Computed values

amorphous InGaZnO₄ with a low mass density of 5.24 g cm⁻³, O atom (bonded to 2 In and 1 Ga; 2.80 Å from the defect) at an O vacancy holding two H (charge 0; as two H on metals; the missing O was bonded to 1 In, 1 Ga and 1 Zn; nearest metals Ga at 1.7 Å, Zn at 1.8 Å, In at 2.7 Å, Zn at 2.8 Å and In at 3.5 Å) by r²SCAN (remark: such values missed their lab check; a learned potential made the glass) => electric quadrupole coupling constant C_Q of the O-17 nucleus 5.13 MHz, η (EFG) 0.56